We ran TPSS on orthorhombic AuAl in #62 and found that its density of states within about 0.2 eV of the Fermi level is 0.232 states/eV per atom.
We ran PET-OMat-S (machine-learned potential) on NaGaAs in C2/m (-3% biaxial strain in the (001) plane, other dimensions held) (remark: without LO-TO splitting) and found that its highest zone-center phonon frequency is 260 cm⁻¹.
When B1 beryllium telluride is calculated with rSCAN, the density of states within about 0.2 eV of the Fermi level is 0.273 states/eV per atom, the mean Fermi velocity is 6.820 10⁵ m/s and the energy relative to the zinc blende structure is 587.5 meV/atom.
We ran HSE on rhombohedral KGdTe₂ in #166 and found that its largest spin moment on one atom is 7.069 μB.
When Cu3ScAl2O6 in C2/m is calculated with optB88-vdW, the calculated band gap is 2.19 eV.
When Pd2AuCu3 in P4/mmm is calculated with optPBE-vdW (remark: without LO-TO splitting), the highest zone-center phonon frequency is 198 cm⁻¹.
When orthorhombic Lu₂Pt₂Al in #71 is calculated with HISS, the calculated band gap is 0.00 eV.
We ran DFT-LDA on rhombohedral LaH₂Br in #166 (under an applied pressure of 1.5 GPa) and found that its lowest optical phonon at the zone centre (negative if imaginary) is 44.81 cm⁻¹.
When tetragonal PtCu₂Al in #123 is calculated with MACE-MPA-0 (machine-learned potential), the shear modulus (Hill average) is 59.53 GPa, the Young's modulus (Hill average) is 159.8 GPa, the elastic constant C11 is 205.8 GPa, the elastic constant C12 is 166.7 GPa, the elastic constant C13 is 130.8 GPa and the elastic constant C33 is 246.5 GPa.
When rhombohedral Al4C3 in R-3m (-1% uniaxial strain along [1-100]) is calculated with GGA-PBEsol, the lowest optical phonon at the zone centre (negative if imaginary) is 166.3 cm⁻¹, the mean lattice thermal conductivity at 300 K is 26.46 W/(m K), the lattice thermal conductivity across the c axis at 300 K is 27.70 W/(m K), the lattice thermal conductivity along the c axis at 300 K is 23.99 W/(m K) and the mean lattice thermal conductivity at 300 K with a single isotope of each element is 26.51 W/(m K).
When trigonal LaMgNi₂Ga₂ in #164 is calculated with AM05, the volume is 17.6 Å³ per atom.
When rhombohedral CdAl₄As₄S in #160 is calculated with PET-OMat-S (machine-learned potential), the lowest optical phonon at the zone centre (negative if imaginary) is 40.79 cm⁻¹, the mean lattice thermal conductivity at 300 K is 16.81 W/(m K), the lattice thermal conductivity across the c axis at 300 K is 21.42 W/(m K), the lattice thermal conductivity along the c axis at 300 K is 7.584 W/(m K) and the mean lattice thermal conductivity at 300 K with a single isotope of each element is 17.04 W/(m K).
We ran r²SCAN on MgZr3Cu2NiAl2 in Amm2 and found that its electron-phonon coupling constant λ is 0.362 and its electrons' mean free path at 300 K is 3.368 nm.
We ran HSE on monoclinic Sr₄CdHgAs₄ in #8 and found that its density is 5.514 g/cm³, its mean distance to the nearest neighbour is 2.886 Å, its lattice constant a is 16.96 Å, its lattice constant b is 4.462 Å, its lattice constant c is 7.664 Å and its β of the conventional cell is 90.09 °.
We ran vdW-DF3-opt2 on VFe4AlSi2 in R-3m and found that its volume is 10.8 Å³ per atom.
When orthorhombic Ge₅S₃Se₂ in #71 is calculated with MACE-MPA-0 (machine-learned potential) (remark: without LO-TO splitting), the highest zone-center phonon frequency is 221 cm⁻¹.
We ran HISS on cubic ScRhPdCd in #216 (fixed ScRhNiCd cell) and found that its calculated band gap is 0.00 eV.
When trigonal CsKAsH in #156 is calculated with GGA-PBEsol, the hole mass (harmonic mean over directions) is 1.328 m_e, the elastic constant C11 is 24.27 GPa, the elastic constant C12 is 12.79 GPa, the elastic constant C13 is 2.97 GPa and the elastic constant C33 is 11.04 GPa.
We ran HSE03 on Sc6As3TeSe2 in C2/m and found that its calculated band gap is 0.00 eV.
We ran HSE on cubic RuCuAl₂ in #225 and found that its density of states within about 0.2 eV of the Fermi level is 0.326 states/eV per atom, its mean Fermi velocity is 8.512 10⁵ m/s, its shear modulus (Hill average) is 56.28 GPa, its Young's modulus (Hill average) is 152.3 GPa, its elastic constant C11 is 197.9 GPa and its elastic constant C12 is 160.2 GPa.
When rhombohedral PbIn₂S₂Te₂ in #160 is calculated with vdW-DF3-opt2, the density of states within about 0.2 eV of the Fermi level is 0.327 states/eV per atom.
We ran HSEsol on Ag4C2S5O in P1 and found that its volume is 20.1 Å³ per atom.
We ran r²SCAN on MoRh2 in Immm and found that its resistivity at 300 K is 22.6 μΩ cm.
We ran r²SCAN on tetragonal KNaLiVS₄ in #82 and found that its hole mass (harmonic mean over directions) is 1.224 m_e.
We ran PET-MAD-S 1.6 (machine-learned potential) on orthorhombic HfZr₂N₂ in #71 and found that its shear modulus (Hill average) is 113.5 GPa, its Young's modulus (Hill average) is 278.7 GPa, its Poisson's ratio (Hill average) is 0.228, its longitudinal speed of sound in a polycrystal is 6.012 km/s, its transverse speed of sound in a polycrystal is 3.568 km/s and its elastic Debye temperature is 482.5 K.
When trigonal AlSbSiS in #156 is calculated with rev-vdW-DF2 (remark: without LO-TO splitting), the highest zone-center phonon frequency is 471 cm⁻¹.
When cubic MoIr₇ in #225 is calculated with GGA-PBEsol, the bulk modulus is 378 GPa.
We ran HSE on cubic RuLiZn₂ in #225 and found that its calculated band gap is 0.00 eV.
When Mn2CoSi in F-43m (on the lattice of Mn2RuSi) is calculated with HSE, the net magnetic moment is 2.25 μB per atom.
When tetragonal MgVGe in #129 (under an applied pressure of 4 GPa) is calculated with MS-PBEl, the volume is 16.1 Å³ per atom.
We ran GGA-PBEsol on hexagonal TiPt₂Ga in #194 and found that its density of states within about 0.2 eV of the Fermi level is 0.522 states/eV per atom, its shear modulus (Hill average) is 58.89 GPa, its Young's modulus (Hill average) is 161.0 GPa, its elastic constant C11 is 314.6 GPa, its elastic constant C12 is 164.0 GPa and its elastic constant C13 is 131.4 GPa.
We ran GGA-PBEsol on cubic Ti₂WNi in #225 (remark: without LO-TO splitting) and found that its highest zone-center phonon frequency is 279 cm⁻¹.